When CdHg7S3Te5 (P1) is calculated with HSE12, the calculated widest gap near the Fermi level is 0.349 eV and the calculated gap between filled and empty levels is 0.349 eV. When Te$_\text{As}$ in K$_{4}$BeAs$_{2}$ (R-3m) (1 of 8 replaced) is calculated with WC, the calculated widest gap near the Fermi level is 0.652 eV and the calculated gap between filled and empty levels is 0.000 eV.